First-principles data

DFT-HSE06 predicts that a neutral Al vacancy (14-fold site) in Al8Fe4Ca in C2/m (supercell size: 26 atoms) has a density of states within about 0.4 eV of the Fermi level of 0.306 states/eV per atom, a spin polarisation near the Fermi level of -16.35 %, a net spin moment of the cell of 18.63 μB and a largest spin moment on one atom of 2.619 μB.
DFT-r2SCAN gives neutral antisite Y on the Ga sublattice (site 1 of 3) in Ga3Y4Mg in P4/mmm (supercell size: 32 atoms) a density of states within about 0.4 eV of the Fermi level of 0.747 states/eV per atom.
MVS predicts that a neutral La vacancy (next to 3 As, 1 Sb and 2 Te) in La4SbAs2Te in P2/m (supercell size: 32 atoms) has a density of states within about 0.4 eV of the Fermi level of 0.158 states/eV per atom.
DFT-HSE06 predicts that BiInTi4N2 in P-6m2 has a density of states within about 0.4 eV of the Fermi level of 0.453 states/eV per atom.
GAM predicts that Ru4Pd2Ni2Si5Ge3 in Cm has a density of states within about 0.4 eV of the Fermi level of 0.358 states/eV per atom.
HISS predicts that Ta5Sb in P2/m has a density of states within about 0.4 eV of the Fermi level of 0.460 states/eV per atom.
optB88-vdW gives C substituting for N (3-fold site) in W2N3 in P63/mmc (1 in 24) a density of states within about 0.4 eV of the Fermi level of 0.400 states/eV per atom.
N12 gives a neutral Ni vacancy (site 1 of 4) in Ni9TaSb2 in P4/mmm (supercell size: 48 atoms) a density of states within about 0.4 eV of the Fermi level of 0.656 states/eV per atom.
DFT-r2SCAN predicts that Cd substituting for Sn in SnNiLa3 in P6_3/mmc (1/6 substitution) has a density of states within about 0.4 eV of the Fermi level of 0.998 states/eV per atom.
DFT-r2SCAN predicts that V2Pt9Ga in P4/mmm has a density of states within about 0.4 eV of the Fermi level of 0.743 states/eV per atom, a spin polarisation near the Fermi level of 47.11 % and a largest spin moment on one atom of 1.411 μB.
optPBE-vdW predicts that a neutral N interstitial in CaLa2Zn in P4/mmm (32-atom cell) has a density of states within about 0.4 eV of the Fermi level of 1.197 states/eV per atom.
HISS gives Ga2V3N in P4_132 a density of states within about 0.4 eV of the Fermi level of 0.348 states/eV per atom.
DFT-HSE06 gives a neutral Bi vacancy in BaZn2Bi2 in I4/mmm (25-atom cell) a density of states within about 0.4 eV of the Fermi level of 0.234 states/eV per atom.
r²SCAN+D3(BJ) predicts that neutral antisite Ti on the Ru sublattice in ZnRhRuTi in P4mm (supercell size: 32 atoms) has a density of states within about 0.4 eV of the Fermi level of 0.415 states/eV per atom.
DFT-PBEsol gives Cd substituting for Ag (next to 8 Ag and 4 Sn) in SnGa2In2Ag7 in Cmmm (1/14 substitution) a density of states within about 0.4 eV of the Fermi level of 0.315 states/eV per atom.
optB88-vdW gives Br substituting for Se (site 2 of 6) in Zr3HfSe6Te2 in P3m1 (1/18 substitution) a density of states within about 0.4 eV of the Fermi level of 0.267 states/eV per atom.
r²SCAN+SOC predicts that Nb substituting for In (site 2 of 2) in In5Ti2 in P4/mbm (5% Nb doping) has a density of states within about 0.4 eV of the Fermi level of 0.667 states/eV per atom.
DFT-HSE06 gives Sb substituting for P (site 3 of 3) in La2Ni4GeP3 in Cmm2 (1 in 9) a density of states within about 0.4 eV of the Fermi level of 0.292 states/eV per atom.
r²SCAN+SOC predicts that a neutral Pt vacancy (site 1 of 4) in GaPt9Hf2 in P4/mmm (supercell size: 24 atoms) has a density of states within about 0.4 eV of the Fermi level of 0.380 states/eV per atom.
optB88-vdW gives Se substituting for Te (site 2 of 3) in HfPd2Te6 in P-3m1 (1 in 24) a density of states within about 0.4 eV of the Fermi level of 0.467 states/eV per atom.
OFR2 gives AuTa2 in Fmmm a density of states within about 0.4 eV of the Fermi level of 0.650 states/eV per atom.
DFT (LDA) predicts that P substituting for Se (site 4 of 4) in MoTiSe2Te2 in P3m1 (1/12 substitution) has a density of states within about 0.4 eV of the Fermi level of 0.554 states/eV per atom.
DFT-PBEsol gives Fe substituting for Ti (site 2 of 2) in Zr4Ti3N7 in P-1 (1 in 6) a density of states within about 0.4 eV of the Fermi level of 0.368 states/eV per atom, a spin polarisation near the Fermi level of -9.67 %, a net spin moment of the cell of 3.003 μB and a largest spin moment on one atom of 2.880 μB.
DFT-PBEsol predicts that neutral interstitial Li in YbLaO3 perovskite (supercell size: 40 atoms) (remark: doubtful) has a density of states within about 0.4 eV of the Fermi level of 2.723 states/eV per atom.
DFT (LDA) predicts that a neutral Ni vacancy in Al5Ni in I4/mcm (supercell size: 48 atoms) has a density of states within about 0.4 eV of the Fermi level of 0.309 states/eV per atom.
v2-sregTM predicts that Si11C3 in Cm has a density of states within about 0.4 eV of the Fermi level of 0.137 states/eV per atom.
DFT-PBEsol predicts that Sb substituting for Sn (site 5 of 5) in Sn5Ge4Si in Cm (6.67% Sb) has a density of states within about 0.4 eV of the Fermi level of 0.198 states/eV per atom.
LAK predicts that Ga substituting for In in Mg3RhIn3 in P63/mmc (1 in 12) has a density of states within about 0.4 eV of the Fermi level of 0.344 states/eV per atom.
DFT-r2SCAN gives Pt2ZrScLa in F222 a density of states within about 0.4 eV of the Fermi level of 0.794 states/eV per atom, a shear modulus (Hill average) of 27.68 GPa, a Young's modulus (Hill average) of 76.64 GPa, a Poisson's ratio (Hill average) of 0.384, a longitudinal speed of sound in a polycrystal of 3.929 km/s and a transverse speed of sound in a polycrystal of 1.703 km/s.
DFT-PBEsol gives a neutral Ta vacancy in Ta3Ru in Pm-3n (32-atom cell) a density of states within about 0.4 eV of the Fermi level of 0.722 states/eV per atom.
DFT-r2SCAN predicts that PbAl7Cu4Ca in P1 (two solute atoms far from each other) (remark: doubtful: the cells may differ in a second way, such as a distortion that only some of them made, so their differences needn't come from the stated change) has a density of states within about 0.4 eV of the Fermi level of 0.267 states/eV per atom.
r²SCAN+SOC predicts that Ba substituting for Ca (14-fold site) in Ca2PdAu3In2 in P3m1 (1 in 8) has a density of states within about 0.4 eV of the Fermi level of 0.414 states/eV per atom.